{"formula": "3C-SiC", "sg": "F-43m", "case": "Pt_Si, 3C polytype, charge +1, spin 1/2, about C1 symmetry, nucleus: C with 4 Si at 1.88 to 1.89 Å, 4.76 Å from the atom with the most spin, mean of 2 alike", "xc": "HSE06 hybrid DFT", "isotropic ¹³C hyperfine coupling a [MHz]": 16.6, "axial ¹³C hyperfine coupling b (A∥ = a + 2b) [MHz]": 2.86, "net spin on the atom (in its Voronoi cell) [electrons]": 0.027, "net s spin on the atom (in its PAW sphere) [electrons]": 0.003, "net p spin on the atom (in its PAW sphere) [electrons]": 0.015}
{"formula": "zinc-blende GaAs", "sg": "F-43m", "case": "H_i–Se_As complex, charge +1, spin 1/2, about C3v symmetry, nucleus: Se with 1 H at 1.76 Å and 3 Ga at 2.52 to 2.53 Å, part of the defect and with the most spin", "xc": "HSE06 hybrid DFT", "remark": "this charge is never the stable one; the isotropic part lacks core polarization; in a test radical the isotropic part was over 25% off the all-electron value", "principal ⁷⁷Se hyperfine value (smallest in size) [MHz]": 117, "principal ⁷⁷Se hyperfine value (middle in size) [MHz]": 117, "principal ⁷⁷Se hyperfine value (largest in size) [MHz]": 726}
{"formula": "MoF6 adsorbed on bare bixbyite-structured In2O3(111)", "case": "coverage 0.56 per nm², reacted: split into MoOF5 (with O from the surface, on In) and F (on In), 1 Mo-F bond opened", "xc": "HSE06-D3//r2SCAN+rVV10", "remark": "not checked against measurements; other products may be lower", "reactive adsorption energy from the gas (negative if exothermic) [eV]": -4.07}
{"formula": "PH3 on the fluorinated hexagonal La2O3(0001) surface (F coverage 15.0 per nm²)", "case": "coverage 0.83 per nm², intact", "xc": "r2SCAN+rVV10", "remark": "not checked against measurements; one of several forms of this termination; the surface is metastable, as it has a lower form", "adsorption energy (negative if bound) [eV]": -0.46}
{"formula": "scission of the silicon–oxygen bond of Si(OH)3-OC(O)CH3, a cluster model of deposited SiO2, by OH⁻ in water", "case": "3 further explicit waters, etchant at 1 mol/L, an alternative to the lowest path found, associative path", "xc": "ωB97M-V/SMD//B3LYP-D4", "remark": "this method missed its lab check", "Gibbs energy barrier at 25 °C (largest rise from the reactants or any minimum reached first) [kJ/mol]": 56.0}
{"formula": "hydroxylated anatase TiO2(001), with 4.7 terminal OH per nm²", "case": "C atom (in C8H25N4Ti; bonded to 3 H and N; one of 8 alike) of reacted Ti(NMe2)4 (turned into C8H25N4Ti (with H from the slab, on O)), coverage 0.78 per nm²", "xc": "PBEsol ΔSCF on r2SCAN+rVV10 geometries", "remark": "not checked against measurements; the real surface's full reconstruction is left out; other products may be lower", "core-level C 1s binding-energy shift (relative to C bonded to 3 H and N in gaseous Ti(NMe2)4, a mean over 8 such atoms) [eV]": 0.38}
{"formula": "InAlP2 (space group P-4m2) with 12.5% of the Al atoms replaced by Si (1.4×10²¹ cm⁻³)", "case": "ordered alloy, periodic array of neutral dopants, at the undoped r2SCAN lattice, no spin-orbit coupling", "xc": "LAK on r2SCAN geometries", "remark": "the same calculation in HSE06 missed its lab check", "calculated change in the band gap on doping (between the host-like band edges) [eV]": -0.038}
{"formula": "wurtzite AlN", "sg": "P63mc", "case": "Li on Al's site next to Si on Al's site, charge 0, spin 1/2, about C1 symmetry, nucleus: Al with 4 N at 1.87 to 1.91 Å, 1.89 Å from the atom with the most spin, the lower in isotropic coupling's size of 2 such", "xc": "PBEsol on HSE06 geometries", "quadrupole coupling eQVzz/h of ²⁷Al [MHz]": 5.16, "net spin on the atom (in its Voronoi cell) [electrons]": -0.001}
{"formula": "alpha-Al2O3", "case": "O_i–Si_Al complex, charge 0, spin 1/2, about C1 symmetry, nucleus: O with 3 Al at 1.85 to 2.16 Å and 2 O at 1.89 to 2.08 Å, part of the defect and with the most spin", "xc": "HSE06 hybrid DFT", "remark": "this charge is never the stable one", "principal ¹⁷O hyperfine value (smallest in size) [MHz]": 11.5, "principal ¹⁷O hyperfine value (middle in size) [MHz]": 11.9, "principal ¹⁷O hyperfine value (largest in size) [MHz]": -246, "core-polarization part of the isotropic ¹⁷O hyperfine coupling [MHz]": 72.3}
{"formula": "non-crystalline In–Ga–Zn oxide with [In]:[Ga]:[Zn] = 1:4:1", "case": "O atom (bonded to 3 Ga at 1.83 to 1.97 Å), defect-free, quenched sample 6", "xc": "HSE06 on r2SCAN geometries", "remark": "such values missed their lab check; a learned potential made the glass", "quadrupole coupling C_Q of ¹⁷O [MHz]": 5.98}
{"formula": "ordered Ga0.75Al0.25P", "sg": "P-43m", "case": "Se_P, an ordered alloy", "xc": "HSE06 hybrid DFT", "remark": "a further charge may be stable; this method missed its lab check", "highest stable charge [e]": 1, "lowest stable charge [e]": 0.00}
{"formula": "the aqueous oxidation of the Si-Si bond of Si(OH)3-Si(OH)3 (a cluster model of silicon) by H2O2", "case": "3 further explicit waters, etchant at 1 mol/L, multistep oxidation", "xc": "PBE0-D3(BJ)/SMD//B3LYP-D4", "remark": "this method missed its lab check", "Gibbs energy of the reactant complex relative to the separated reactants (25 °C) [kJ/mol]": 6.7, "Gibbs energy of the intermediate relative to the separated reactants (adduct, 25 °C) [kJ/mol]": 70.0, "Gibbs energy of the second transition state relative to the separated reactants (Si-O forms, Si-Si breaks, O-O breaks and 2 H transfers, 25 °C) [kJ/mol]": 73.1, "Gibbs energy of the product complex relative to the separated reactants (25 °C) [kJ/mol]": -569.2}
{"formula": "cubic Y2O3", "case": "V_O–Ca_Y complex, in its lowest form at each charge", "xc": "HSE06 hybrid DFT", "remark": "not checked against measurements", "lowest principal value of the elastic dipole (positive if it expands the crystal) (charge -1, Fermi level at the valence band top) [eV]": 3.0, "middle principal value of the elastic dipole (positive if it expands the crystal) (charge -1, Fermi level at the valence band top) [eV]": 3.8, "highest principal value of the elastic dipole (positive if it expands the crystal) (charge -1, Fermi level at the valence band top) [eV]": 5.8}
{"formula": "adsorbate-free W(110)", "case": "C atom (in C2H5N; bonded to 2 H and N, and to 2 W of the surface) of the adsorbed product of the step NMe2* → MeN=CH2* + H* (earlier: NMe2 is adsorbed alone), coverage 0.88 per nm²", "xc": "RPBE ΔSCF on r2SCAN+rVV10 geometries", "remark": "not checked against measurements; the product may have lower forms", "core-level C 1s binding-energy shift (relative to C bonded to 3 H and N in gaseous HNMe2, after adding the adsorbate-free surface's work function) [eV]": -1.51}
{"formula": "MoSi2", "sg": "I4/mmm", "case": "Fe diffusing interstitially", "xc": "r2SCAN meta-GGA", "Bader charge of Fe (in the lowest state) [e]": -1.89, "magnetic moment of Fe (in the lowest state) [μB]": 1.37, "relaxation volume (in the lowest state) [Å³]": 18.6, "shortest Fe-Si distance (in the lowest state) [Å]": 2.07, "shortest Fe-Mo distance (in the lowest state) [Å]": 2.59}
{"formula": "α-Ge", "case": "V_Ge–S_Ge complex, at the measured lattice, charge -1, spin 1/2, about Cs symmetry, nucleus: Ge with 4 Ge at 2.45 to 2.46 Å, 4.33 Å from the atom with the most spin, mean of 2 alike", "xc": "HSE06 hybrid DFT", "remark": "probably depends on the cell's size; sensitive to the k-mesh; the isotropic part lacks core polarization", "isotropic ⁷³Ge hyperfine coupling a [MHz]": -4.05, "axial ⁷³Ge hyperfine coupling b (A∥ = a + 2b) [MHz]": -1.03}
{"formula": "ordered Hf0.5Zr0.5O2", "sg": "Pc", "case": "V_O–Y_Zr complex, an ordered alloy, in its lowest form at each charge", "xc": "HSE06 hybrid DFT", "remark": "not checked against measurements", "change in formation energy at a hydrostatic volume change of -1.5% (charge +1, Fermi level at the valence band top) [meV]": 95, "change in formation energy at a hydrostatic volume change of +1.5% (charge +1, Fermi level at the valence band top) [meV]": -99, "change in formation energy at -2% biaxial strain in the (001) plane (charge +1, Fermi level at the valence band top) [meV]": 74, "change in formation energy at +2% biaxial strain in the (001) plane (charge +1, Fermi level at the valence band top) [meV]": -109, "change in formation energy at -1% strain under uniaxial stress along [100] (charge +1, Fermi level at the valence band top) [meV]": 25, "change in formation energy at +1% strain under uniaxial stress along [100] (charge +1, Fermi level at the valence band top) [meV]": -29}
{"formula": "Ni atom inserted into amorphous Y2Si2O7", "case": "charge +3, mean over cells' lowest sites", "xc": "r2SCAN meta-GGA", "remark": "a learned potential made the glass", "Bader charge of Ni [e]": 1.41, "net spin moment [μB]": 1}
{"formula": "SiO2 layer on Si(001)", "case": "Si dangling bond (backed by three Si, a centre of the Pb family) near the interface, 0.9 Å into the Si from interface 1, total charge 0, reaction: Si-H + HF → Si-F + H2", "xc": "r2SCAN+rVV10 + transition-state theory with a kT/h prefactor", "remark": "one path at one site in one model; not checked against measurements", "log10 of the zero-point-corrected forward rate per second (at 125 °C)": -3.5, "log10 of the zero-point-corrected forward rate per second (at 400 °C)": 3.5, "log10 of the zero-point-corrected reverse rate per second (at 125 °C)": -15.5, "log10 of the zero-point-corrected reverse rate per second (at 400 °C)": -3.6}
{"formula": "hydroxylated m-ZrO2(-111) (4.5 μ-OH per nm²)", "case": "band of the Hf-O stretch of O bonded to Hf and Zr (one mode per cell) at the reacting site before the step O-H* + O-HfCl3* → (O)2HfCl2* + HCl (earlier: HfCl4 binds at O-H and loses Cl as HCl), 1.3 nm² cell", "xc": "rev-vdW-DF2", "remark": "such values missed their lab check in r2SCAN+rVV10", "harmonic wavenumber [cm-1]": 720}
{"formula": "Ti2N", "sg": "P42/mnm", "case": "Ga_Ti", "xc": "r2SCAN meta-GGA", "remark": "not checked against measurements", "solution energy (against bulk Ga and bulk Ti) [eV]": 3.23}
{"formula": "cubic ZnSe", "case": "V_Se, net spin 0 μB at charge +2 and 1 μB at charge +1", "xc": "HISS", "remark": "one charge is never the lowest (negative U); one vibration describes it poorly; from an extrapolated curve; such values missed their lab check", "Huang Rhys factor (charge +1, from the geometry of charge +2)": 64}
{"formula": "an adlayer of atomic B on Rh(100)", "case": "1.16 nm² cell", "xc": "optB88-vdW//rev-vdW-DF2", "remark": "the surface itself rearranges; the thin slab's top layer has slid", "mean formation energy per adsorbate (13.8 per nm², against BH3(g) and H2(g)) [eV]": -1.78}
{"formula": "3C polytype of SiC (F-43m) with sulfur substituting for 3.12% of the carbon at a dopant density of 1.5×10²¹ cm⁻³", "case": "periodic array of neutral dopants, at the undoped r2SCAN lattice, no spin-orbit coupling", "xc": "HSE06 on r2SCAN geometries", "remark": "this method missed its lab check", "optical effective mass (undoped host with as many electrons in rigid bands) [m_e]": 0.402, "unscreened plasma energy (undoped host with as many electrons in rigid bands) [eV]": 3.22}